{"formula": "Hf5Al3N(21-32)", "sg": "P63/mcm, No. 193", "xc": "r2SCAN", "γ_surf [J/m2]": 2.11}
{"formula": "Sc3Pd7Si4", "sg": "C2/m, No. 12", "xc": "r2SCAN, with independent particles", "film k at 193 nm": 1.71, "real part of the film's complex refractive index at 193 nm": 1.70, "absorber thickness for OD = 3 at λ = 193 nm [nm]": 63}
{"formula": "Mn3CrSe6(11-23)", "sg": "R-3, No. 148", "xc": "r2SCAN", "E_vac − EF [eV]": 5.38}
{"formula": "MgIn2GeN4", "sg": "Pmn21", "case": "temperature: 300", "xc": "r2SCAN+rVV10", "κL along c at 300 K (r2SCAN-BTE) [W/(m K)]": 44.24}